Calculated properties

At the r²SCAN+rVV10 level, interstitial Ag in 2H-MoS2 (P63/mmc) shows a Bader charge of the Ag atom in charge state +1 of 0.59 e.